Simulation summary

1. In2GaP2Bi in P3m1, Ge substituting for Bi, 1 in 4: LDA density of states within about 0.4 eV of the Fermi level 0.114 states/eV per atom
2. LiCo<sub>2</sub>O<sub>4</sub> in No. 10, Fe at the Co position (site 2 of 2), Fe doping level: 12.5%: r2SCAN density of states within about 0.4 eV of the Fermi level 0.321 states/eV per atom, spin polarisation near the Fermi level -71.76 %, net spin moment of the cell 4.996 μB, largest spin moment on one atom 2.271 μB
3. Ti<sub>2</sub>NF<sub>2</sub>Br in No. 47: PBEsol density of states within about 0.4 eV of the Fermi level 0.388 states/eV per atom, shear modulus (Hill average) 65.84 GPa, Young's modulus (Hill average) 166.4 GPa, Poisson's ratio (Hill average) 0.264
4. Co<sub>2</sub>NiSi<sub>6</sub> in No. 12: r2SCAN density of states within about 0.4 eV of the Fermi level 0.215 states/eV per atom
5. ZrHf<sub>2</sub>Ta<sub>2</sub>N<sub>5</sub> in No. 44: r2SCAN density of states within about 0.4 eV of the Fermi level 0.358 states/eV per atom
6. Hf<sub>4</sub>ZrN<sub>5</sub> in No. 139, O at the N position (next to 2 Hf and 4 Zr), O doping level: 10%: PBEsol density of states within about 0.4 eV of the Fermi level 0.316 states/eV per atom
7. Si<sub>3</sub>CGe<sub>2</sub> in No. 119: r2SCAN density of states within about 0.4 eV of the Fermi level 0.074 states/eV per atom
8. Fe2W in P63/mmc: r2SCAN density of states within about 0.4 eV of the Fermi level 0.920 states/eV per atom, spin polarisation near the Fermi level -5.78 %, largest spin moment on one atom 2.468 μB
9. NbMoS2Se2 in Pm: rev-vdW-DF2 density of states within about 0.4 eV of the Fermi level 0.548 states/eV per atom
10. CoNiSi<sub>4</sub> in No. 59, Pt at the Co position, 1 out of 4: LAK density of states within about 0.4 eV of the Fermi level 0.149 states/eV per atom
11. TiNbCo<sub>4</sub> in No. 216, Ni at the Co position, 1 out of 16: PBE density of states within about 0.4 eV of the Fermi level 1.509 states/eV per atom, spin polarisation near the Fermi level -11.14 %, largest spin moment on one atom 0.465 μB
12. Pd3Ni3GeSi2 in P-6, In substituting for Si (next to 6 Ni and 3 Pd), 25% In: PBE density of states within about 0.4 eV of the Fermi level 0.372 states/eV per atom
13. Y<sub>2</sub>CO in No. 166: LDA density of states within about 0.4 eV of the Fermi level 0.155 states/eV per atom
14. SnSi<sub>7</sub>C<sub>4</sub>Ge<sub>4</sub> in No. 156, Ga at the Si position (site 4 of 7), Ga doping level: 14.3%: GFN1-xTB (tight binding) density of states within about 0.4 eV of the Fermi level 0.176 states/eV per atom
15. PtTe in No. 166, Bi at the Te position, 1 out of 14: r2SCAN+D3(BJ) density of states within about 0.4 eV of the Fermi level 0.429 states/eV per atom
16. ZrTiN in Cmmm: r2SCAN density of states within about 0.4 eV of the Fermi level 0.505 states/eV per atom